Computed values

[HISS] interstitial O₂ in amorphous Ga-Zn-O (Ga:Zn = 5:1) (remark: a learned potential made the glass; not checked against measurements, and a related check on crystals missed): standard deviation over sites beside voids of the effective correlation energy U = 0.23 eV